DFT results

* CaTiTeO6 (space group P312): r²SCAN (remark: signs depend on the cell's orientation) piezoelectric strain tensor component d14 3.4 pC/N, piezoelectric strain tensor component d22 1.2 pC/N